DFT results

At the r2SCAN+rVV10 level, α-cadmium diphosphide shows a net magnetization of 0.0 μB per atom.
According to r2SCAN+rVV10, CsAgB2Se4 (#46) has a net magnetization of 0.0 μB per atom.
According to r²SCAN, RuBe (#221) has a net magnetization of 0.0 μB per atom.
According to r²SCAN, CsY2F7 (#65) has a net magnetization of 0.0 μB per atom.
At the HSE06 level, PrNiO3 (P21/c) (remark: 4f moments left out) shows a net magnetization of 0.0 μB per atom.
According to r2SCAN+rVV10, CsRuO3 (#187) has a net magnetization of 0.0 μB per atom.
According to r2SCAN+U, Tl2NiCl5 (P4/mmm) has a net magnetization of 0.0 μB per atom.
According to r²SCAN, EuZnBiSb (I4/mmm) has a net magnetization of 0.0 μB per atom.